[DFT (r2SCAN)] OsFeNi6 (#12), neutral iron-on-osmium antisite (Fe(Os)), 32 atoms/cell: near-Fermi-level density of states (DOS, window half-width ≈ 0.4 eV) = 0.939 states/eV per atom, degree of spin polarisation around E_F = -40.36 %, total magnetization of the cell = 34.22 μB, maximum local spin moment = 3.256 μB
[PBE+D3(BJ)] diantimony triselenide (Sb2Se3) (#62), two-dimensional structure, 2L: m_h* (harmonic average over directions) = 0.800 mₑ
[DFT-PBE] ordered Ga0.5Al0.5As0.5Sb0.5 (#156): lattice parameter a = 4.231 angstrom, unit cell dimension c = 6.962 angstrom, calculated density = 4.513 g/cm^3, average nearest-neighbor distance ⟨d_NN⟩ = 2.549 angstrom, shortest interatomic contact = 2.497 angstrom
[DFT (r2SCAN)] HfTi2N3 (I4/mmm), neutral N vacancy (next to 1 Hf and 5 Ti), 30-atom cell, from the pure elements (remark: doubtful: it includes the strain energy of another functional's geometry): formation energy = 3.5 eV
[DFT-PBE] FeSb2 (Pnnm), (010) surface, 9.6 Å film (remark: doubtful): E_surf = 1.0 J/m²
[PET-OMAD-S+D3(BJ) (machine-learned potential)] Bi2Sb4Te9 (#12): K_0 = 45 GPa
[DFT-PBEsol] Ti3CoNi4Si4 (Pm), neutral Ni vacancy (site 4 of 4), 24-atom cell: near-Fermi-level density of states (DOS, window half-width ≈ 0.4 eV) = 0.776 states/eV per atom
[optB88-vdW] fluorite-type nickel disilicide (remark: doubtful): near-Fermi-level density of states (DOS, window half-width ≈ 0.4 eV) = 0.346 states/eV per atom